Computed values

When a Zr atom (bonded to 6 O at 1.95 to 2.22 Å; 1.3 Å into the amorphous Hf0.5Zr0.5O2 from the interface) in a stack of amorphous Hf0.5Zr0.5O2 film on amorphous SiO2 is calculated with HSE06 ΔSCF (remark: atoms' shifts narrowly missed their lab check; one small model of the interface), the Zr 3d binding energy shift relative to the average inside the amorphous Hf0.5Zr0.5O2 is -0.14 eV.

When interstitial Zr in monoclinic ZrO2 (P21/c) (charge +4, atom: Zr with 7 O at 2.08 to 2.22 Å, 3.3 Å from the defect) is calculated with r2SCAN ΔSCF (remark: such values missed their lab check, which had only other elements), the Zr 3d XPS chemical shift relative to the defect-free host is 0.82 eV, the initial-state contribution to the Zr 3d core-level shift relative to the perfect crystal is 0.83 eV and the core-hole screening component of the zirconium 3d XPS chemical shift vs. the defect-free crystal is -0.01 eV.

When substitutional tungsten on the hafnium site (W_Hf) in monoclinic HZO (HfZrO4) (Pc, no. 7) (polar orthorhombic phase, Hf and Zr in alternate (001) planes, charge +2, atom: Zr with 7 O at 2.12 to 2.26 Å, 3.7 Å from the defect) is calculated with PBEsol ΔSCF on r2SCAN geometries (remark: such values missed their lab check, which had only other elements), the Zr 3d XPS chemical shift relative to the defect-free host is 0.41 eV.